1. Cu2Ni2Co (space group I4/mmm), (110) slab, thickness t = 7.0 Å: GGA-PBEsol specific surface energy 2.38 J/m²
2. NiSi2P3 (space group Imm2), (100) slab, thickness t = 10.5 Å: GGA-PBEsol specific surface energy 1.01 J/m²
3. In5P3As2 (space group Cm), (010) slab, thickness t = 4.3 Å: PET-MAD-S 1.6 (machine-learned potential) specific surface energy 0.55 J/m²
4. monoclinic NaN3, (100) slab, thickness t = 14.8 Å: GGA-PBEsol specific surface energy 0.15 J/m²
5. Cd3SSe2 (space group Imm2), (010) slab, thickness t = 12.7 Å: GGA-PBEsol specific surface energy 0.33 J/m²
6. auricupride (Cu3Au), (111) slab, thickness t = 10.7 Å: GGA-PBEsol specific surface energy 1.43 J/m²
7. C54 TiSi2 (space group Fddd), (100) surface, 3.6 Å film: r²SCAN (remark: doubtful: it includes the strain energy of another functional's geometry) specific surface energy 1.97 J/m²
8. Fe (space group Fm-3m), (001) surface, 7.3 Å film: PET-OMat-S (machine-learned potential) specific surface energy 2.63 J/m²; vs lab value: Fe (phase not stated): mean surface energy = 2.1 J/m² (generally measured just below melting point)
9. NiCu2 (space group Fm-3m), (111) surface, 9.5 Å film: GGA-PBE specific surface energy 1.03 J/m²
10. Mg3Zn2O5 (space group C2/m), (100) surface, 17.3 Å film: GGA-PBEsol specific surface energy 2.66 J/m²
11. TiWTa4C6 (space group C2/m), (010) slab, thickness t = 9.4 Å: SevenNet-0 (machine-learned potential) specific surface energy 2.79 J/m²
12. NbTi4N5 (space group Immm), (001) slab, thickness t = 22.8 Å: PW91 (remark: doubtful: it includes the strain energy of another functional's geometry) specific surface energy 2.69 J/m²
13. Ti4CN (space group Cmmm), (100) surface, 7.1 Å film: r²SCAN (remark: doubtful: it includes the strain energy of another functional's geometry) specific surface energy 2.79 J/m²
14. Nb3Zr (space group Cmmm), (010) slab, thickness t = 12.0 Å: GGA-PBEsol specific surface energy 1.98 J/m²
15. MnNaH4 (space group Cmmm), (010) slab, thickness t = 10.2 Å: GGA-PBEsol specific surface energy 0.12 J/m²
16. rutile MoO2 (space group P42/mnm), (001) slab, thickness t = 4.7 Å: SevenNet-0 (machine-learned potential) specific surface energy 1.61 J/m²
17. RuNiSi2 (space group P4/mmm), (110) surface, 8.2 Å film: r²SCAN (remark: doubtful: it includes the strain energy of another functional's geometry) specific surface energy 1.10 J/m²
18. CoAlO3 (space group R-3), (0001) surface, 8.6 Å film: GGA-PBEsol specific surface energy 1.57 J/m²
19. Al4GeO8 (space group C2/m), (001) slab, thickness t = 22.7 Å: GGA-PBEsol specific surface energy 1.66 J/m²
20. stishovite (SiO2), (100) slab, thickness t = 4.2 Å: BKS (force field) specific surface energy 2.90 J/m²; vs lab value: SiO2 (amorphous, fused silica): mean surface energy = 0.3 J/m² (approximate, solid-vapour)
21. Hf3CN2 (space group I4/mmm), (001) slab, thickness t = 6.9 Å: GGA-PBE specific surface energy 1.29 J/m²
22. trirutile Ta2MgO6, (001) slab, thickness t = 13.8 Å: SevenNet-l3i5 (machine-learned potential) specific surface energy 1.94 J/m²
23. K3Rb2Cl5 (space group C2/m), (010) slab, thickness t = 10.7 Å: GGA-PBEsol specific surface energy 0.20 J/m²
24. defect stannite Ga2ZnS4, (101) slab, thickness t = 9.3 Å: PET-MAD-S 1.6 (machine-learned potential) specific surface energy 0.63 J/m²
25. AlBN2 (space group R3m), (11-20) slab, thickness t = 7.1 Å: GGA-PBEsol specific surface energy 1.45 J/m²
26. ZrGeTe (space group P4/nmm), (100) surface, 7.8 Å film: DFT-LDA (remark: doubtful: it includes the strain energy of another functional's geometry) specific surface energy 1.43 J/m²
27. InSb (space group Pmmn), (010) slab, thickness t = 12.2 Å: WC (remark: doubtful: it includes the strain energy of another functional's geometry) specific surface energy 0.36 J/m²
28. Hg2MgSTe2 (space group P3m1), (11-20) slab, thickness t = 8.9 Å: PET-OMAD-S (machine-learned potential) specific surface energy 0.17 J/m²
29. Ga4CaBaP4 (space group P-3m1), (11-20) slab, thickness t = 5.9 Å: PET-MAD-S 1.6 (machine-learned potential) specific surface energy 0.86 J/m²
30. Zn5S2Se2Te (space group I-4m2), (100) slab, thickness t = 8.1 Å: GGA-PBE specific surface energy 0.29 J/m²
31. AlGaP2 (space group P3m1), (11-20) surface, 5.8 Å film: DFT-LDA (remark: doubtful: it includes the strain energy of another functional's geometry) specific surface energy 0.99 J/m²
32. Mo4W (space group Fmmm), (010) slab, thickness t = 8.9 Å: GGA-PBEsol specific surface energy 3.18 J/m²